We ran r²SCAN+rVV10 on Cl/Rh(100) with 0.9 Cl atoms nm⁻² adsorbed on the originally clean surface (lateral cell area of 1.15 nm²) (remark: from a provisional projection; its electronic state is in doubt) and found that its ICOHP(Cl-Rh), mean for added Cl bonded to 4 Rh is -1.46 eV and its mean ICOBI per Cl–Rh bond, added Cl with 4 Rh neighbours is 0.21.